First-principles data

Within HSE06 hybrid DFT, V_As near the interface of coherently strained Al0.25Ga0.75As on GaAs(001) (5.0 Å deep in Al0.25Ga0.75As from interface 1, site coordinated by 1 Al and 3 Ga) (remark: one site in one model; includes a wider rearrangement of the stack; this method missed its lab check) is found to have a (+1/-1) charge transition level above the VBM of GaAs of 0.67 eV, an EC − Et (+1/-1, GaAs) of 0.58 eV, a (+1/-1) charge transition level above the VBM of Al0.25Ga0.75As of 0.80 eV and an EC − Et (+1/-1, Al0.25Ga0.75As) of 0.77 eV.

the ligand-exchange channel of the gas-phase Nb(CH3O)5 + SiH3N(CH3)2 reaction leading to Nb(N(CH3)2)(CH3O)4 + SiH3OCH3 was studied in transition-state theory with Eckart tunneling on PW6B95-D3(BJ)//ωB97X-D3(BJ) (remark: not checked against measurements; overstated, as the saddle lies below the reactants), where its log₁₀[k∞(100 °C)/(cm³ molec⁻¹ s⁻¹)] equals -15.2, its log₁₀[k∞(200 °C)/(cm³ molec⁻¹ s⁻¹)] equals -15.5, its log₁₀[k∞(300 °C)/(cm³ molec⁻¹ s⁻¹)] equals -15.7 and its log₁₀[k∞(400 °C)/(cm³ molec⁻¹ s⁻¹)] equals -15.8.

P interstitial migration in tetragonal Ti2N [P42/mnm] (kick-out configuration with P in place of N at the energy minimum, transport along the fastest axis [001]) was studied in PBEsol + harmonic transition-state theory on rescaled r2SCAN geometries and vibrations (remark: not checked against measurements; the lowest interstitial has a host atom off its site, which may take a high barrier to reach; in the undisturbed crystal it would dissolve less, bind to vacancies more strongly and perhaps move faster; one saddle of the network is mostly a move of host atoms, with an assumed prefactor; a lower path may have been missed; reaching this path from the most stable site may cost more), where its log₁₀ D (D in m²/s) at 100 °C equals -14.7, its log₁₀ D (D in m²/s) at 400 °C equals -11.6, its log₁₀ D (D in m²/s) at 800 °C equals -10.2, its effective activation energy of diffusivity, −kB d(ln D)/d(1/T), at 400 °C equals 0.51 eV and its log10 of the diffusion pre-exponential factor D0 (m²/s) at 400 °C equals -7.8.

Na_In in tetragonal ordered In0.5Al0.5P [P-4m2] was studied in HSE06 hybrid DFT (remark: not converged with the cell's size; a charge may not be stable), where its (+/0) CTL above the VBM equals 0.36 eV and its (+/0) CTL below the CBM equals 1.91 eV.